First-principles data

- BeSnN2 (space group #33): r²SCAN percent change in lattice parameter a per 1% change in volume 0.34, percent change in lattice parameter b per 1% change in volume 0.35, percentage change in lattice constant c for a volume change of 1% 0.31
- Zn2MnO3 (space group #9), at 300 K: r²SCAN+U frequency at 50% cumulative lattice thermal conductivity for 100 nm grains 91 cm-1, frequency at 90% cumulative lattice thermal conductivity for 100 nm grains 181 cm-1
- Mg2FeAsO6 (space group R3): r²SCAN+U c_v at 298 K 0.652 J/(g K)
- BaMg2Si2O7 (space group #15), at 300 K: r²SCAN frequency at 50% cumulative lattice thermal conductivity 48 cm-1, frequency at 90% cumulative lattice thermal conductivity 309 cm-1
- Ba2Zn(BO3)2 (space group #12): r²SCAN static relative permittivity 13.7
- CsLiCl2 (space group #15): r²SCAN+rVV10 cell volume per atom 28.9 Å³ per atom
- TeS (space group P212121): r²SCAN+rVV10 and r²SCAN elastic stiffness constant C11 25.8 GPa, elastic stiffness constant C12 2.2 GPa, elastic stiffness constant C13 7.7 GPa, elastic stiffness constant C22 11.0 GPa, elastic stiffness constant C23 11.0 GPa, elastic stiffness constant C33 20.2 GPa
- Mg3ZnO4 (space group Cm): HSE high-frequency dielectric constant ε_∞ 2.95, index of refraction 1.72, optical anisotropy Δn 0.020, below-bandgap Fresnel reflectance 0.070, electronic polarisability 8.88 Å³ per formula unit
- Tl4CdI6 (space group #128): r²SCAN+rVV10 E_hull 0.0 meV atom⁻¹, cohesive energy 2.51 eV per atom, volumetric mass density 6.99 g cm⁻³, formation enthalpy with spin-orbit coupling -0.668 eV per atom
- inverse Heusler Fe2CoGe: r²SCAN Fe root mean square displacement (1D RMSD) at 298 K 0.066 Å, Co root mean square displacement (1D RMSD) at 298 K 0.069 Å, Ge root mean square displacement (1D RMSD) at 298 K 0.070 Å
- CaGa2As2O7 (space group #155), conduction-band electrons: r²SCAN + spin-orbit coupling thermoelectric power at 300 K and a carrier density of 1e+18 cm⁻³ -657 uV/K, thermoelectric power at 300 K and a carrier density of 1e+19 cm⁻³ -459 uV/K, thermoelectric power at 300 K and a carrier density of 1e+20 cm⁻³ -261 uV/K, thermoelectric power at 300 K and a carrier density of 1e+21 cm⁻³ -75 uV/K
- NiSiTe (space group #29): r²SCAN + spin-orbit coupling (remark: The undoped crystal's own electrons and holes change the coefficient by 10 μV/K or more up to 10²¹ per cm³ at 300 K, up to 10²¹ at 600 K and up to 10²¹ at 900 K, and the second set's often at heavier doping and lower temperature too. Those values hang on the overlap, and on giving electrons and holes the same relaxation time. r2SCAN can close a real gap. HSE06 gives these bands no gap) Seebeck coefficient along c at zero doping and T = 300 K 36 uV/K, Seebeck coefficient along c at zero doping and T = 600 K 56 uV/K, Seebeck coefficient along c at zero doping and T = 900 K 54 uV/K
- ZnSeO4 (space group Cmcm), at 600 K: r²SCAN a-axis phonon thermal conductivity κ_ph 2.2 W/(m·K), κ_L along b 1.7 W/(m·K), c-axis lattice thermal conductivity 1.6 W/(m·K)
- Ru2SeS3 (space group #4): r²SCAN elastic stiffness constant C46 1.7 GPa
- SrGe3S4 (space group Pm): r²SCAN (remark: without LO-TO splitting) highest phonon wavenumber at q = 0 (without LO–TO splitting) 356 cm-1
- Sr2ZrGeO6 (space group #225): r²SCAN (remark: has imaginary modes) high-frequency dielectric constant ε_∞ 4.09, index of refraction 2.02, optical anisotropy Δn 0.000, below-bandgap Fresnel reflectance 0.114, electronic polarisability 15.1 Å³ per formula unit, wavenumber of the highest-lying longitudinal polar phonon 770 cm-1
- AgInGeSe4 (space group #82): r²SCAN+rVV10 formation energy from the elements -0.43 eV per atom
- Bi2GeO5 (space group #8): r²SCAN (remark: signs depend on the cell's orientation) r11 -8.43 pm/V, r33 -6.72 pm/V, r42 -5.49 pm/V, r31 4.89 pm/V, r62 3.63 pm/V, r13 1.58 pm/V
- Bi2O2Se (space group C2/c): HSE06 + spin-orbit coupling intrinsic carrier concentration at 900 K 3e+16 cm^-3
- ThNCl (space group P4/nmm), at 600 K: r²SCAN median group velocity of heat-carrying phonons along the direction of lowest thermal conductivity 1.6 km s⁻¹, median heat-carrier lifetime in the least thermally conductive direction 7.6 ps
- LaSnSbO6 (space group #149): r²SCAN most intense Raman peak 671 cm-1, percentage of the total Raman spectral area in the strongest line 49, absolute Raman scattering efficiency of the strongest line 160 ×10⁻⁹ per cm per sr, spectrally integrated Raman efficiency (all bands) 340 ×10⁻⁹ per cm per sr, mean ε_∞ 3.69
- AgZnIrF6 (space group #163): r²SCAN mean onsite force constant of the silver atoms 56 N/m, mean onsite force constant of the zinc atoms 167 N/m, mean onsite force constant of the iridium atoms 628 N/m, mean onsite force constant of the fluorine atoms 134 N/m
- Na2CuAs (space group Cmcm): r²SCAN + spin-orbit coupling (remark: The undoped crystal's own electrons and holes change the coefficient by 10 μV/K or more up to 10¹⁹ per cm³ at 900 K, and the second set's often at heavier doping and lower temperature too. Those values hang on the gap, and on giving electrons and holes the same relaxation time. r2SCAN usually makes a gap too narrow. HSE06 gives these bands a gap of 1.27 eV) 600 K conductivity-to-relaxation-time ratio (undoped) 0.0020 ×10¹⁸ per Ω m s, 900 K conductivity-to-relaxation-time ratio (undoped) 0.066 ×10¹⁸ per Ω m s
- Ir2ZnB2 (space group #139), valence-band holes: r²SCAN + spin-orbit coupling (remark: The undoped crystal's own electrons and holes change the coefficient by 10 μV/K or more up to 10²¹ per cm³ at 300 K, up to 10²¹ at 600 K and up to 10²¹ at 900 K, and the second set's often at heavier doping and lower temperature too. Those values hang on the overlap, and on giving electrons and holes the same relaxation time. r2SCAN can close a real gap. HSE06 gives these bands no gap) largest ratio of power factor to scattering time at 300 K 3.1 ×10¹⁰ W/(m K² s), largest ratio of power factor to scattering time at 600 K 7.5 ×10¹⁰ W/(m K² s), largest ratio of power factor to scattering time at 900 K 8.3 ×10¹⁰ W/(m K² s)
- Si(SO4)2 (space group #12), at 300 K: r²SCAN+rVV10 lattice thermal conductivity κ_L 6.5 W/(m·K), isotopically pure κ_ph 6.5 W/(m·K), κ_ph with boundary scattering for 100 nm grains 5.5 W/(m·K), phonon thermal diffusivity D_ph 3.1 mm²/s, heat capacity at constant volume (C_v) 2.08 MJ/(m³ K), anharmonic phonon linewidth as a percentage of phonon frequency (weighted by heat capacity) 2.4
- La4YN5 (space group #79), valence-band holes: r²SCAN + spin-orbit coupling (remark: The undoped crystal's own electrons and holes change the coefficient by 10 μV/K or more up to 10¹⁹ per cm³ at 600 K and up to 10²⁰ at 900 K, and the second set's often at heavier doping and lower temperature too. Those values, of which some even have their sign reversed, hang on the gap, and on giving electrons and holes the same relaxation time. r2SCAN usually makes a gap too narrow. HSE06 gives these bands a gap of 0.92 eV) thermoelectric power at 900 K and a carrier density of 1e+18 cm⁻³ -121 uV/K, thermoelectric power at 900 K and a carrier density of 1e+19 cm⁻³ 79 uV/K, thermoelectric power at 900 K and a carrier density of 1e+20 cm⁻³ 357 uV/K, thermoelectric power at 900 K and a carrier density of 1e+21 cm⁻³ 188 uV/K
- Ca2Mg(BO3)2 (space group #12): r²SCAN static relative permittivity 13.2
- Ba3Si6O12N2 (space group #147), at 300 K: r²SCAN lattice thermal conductivity κ_L 3.1 W/(m·K), isotopically pure κ_ph 3.1 W/(m·K), κ_ph with boundary scattering for 100 nm grains 2.4 W/(m·K), phonon thermal diffusivity D_ph 1.6 mm²/s, heat capacity at constant volume (C_v) 1.97 MJ/(m³ K), anharmonic phonon linewidth as a percentage of phonon frequency (weighted by heat capacity) 1.7
- Sr2Cu6P5 (space group #139): r²SCAN temperature coefficient of resistivity at 300 K 0.36 % per K, volume resistivity at 77 K 6.7 micro-ohm cm, resistivity of a 8 nm nanowire along the most favorable of the three axes at 300 K 73 micro-ohm cm, current-weighted carrier mean free path ℓ (300 K) 9.6 nm, τ_Drude (300 K) 14 fs, κ_e (Wiedemann–Franz, 300 K) 20 W/(m·K)
- NiGa2Te4 (space group #1): r²SCAN+rVV10 DOS-weighted average phonon frequency ω_av 130 cm-1, Θ_D from the first moment of the phonon DOS 249 K, maximum phonon gap width Δω_max 43 cm-1, zero-point energy 24.1 meV atom⁻¹, c_v at 298 K 0.237 J/(g K)
- AgB2O4 (space group I-42d): r²SCAN and HSE06 elastic stiffness constant C11 350 GPa, elastic stiffness constant C12 90.8 GPa, elastic stiffness constant C13 97.8 GPa, elastic stiffness constant C33 274 GPa, elastic stiffness constant C44 86.4 GPa, elastic stiffness constant C66 69.0 GPa
- CoCN2 (space group #194): r²SCAN and HSE06 strongest infrared line wavenumber 2043 cm-1, intensity of the strongest infrared line 5423 km/mol, total integrated IR intensity 6453 km/mol, wavenumber of the highest-lying longitudinal polar phonon 2246 cm-1